DFT results

According to r2SCAN+rVV10, one Kr atom on free-standing graphene with a ten-atom hole (two fused rings) whose 8 rim atoms each carry one H (at the transition state for passing through) has a rim widening, average in-plane displacement of the nearest C atoms away from the permeant of 0.08 Å.